{"formula": "Na2GeTeO6", "sg": "R-3, No. 148", "case": "on the lattice of Na2TiTeO6", "xc": "PBEsol", "computed Eg [eV]": 0.84}
{"formula": "SrMgBiH", "sg": "P4/nmm, No. 129", "xc": "SevenNet-l3i5 (machine-learned potential)", "elastic modulus C44 [GPa]": 8.03, "Poisson's ratio from the Hill-averaged bulk and shear moduli": 0.330, "polycrystalline longitudinal elastic wave velocity vl [km/s]": 2.774, "transverse acoustic velocity vT in polycrystalline form [km/s]": 1.397, "θD^el [K]": 159.3}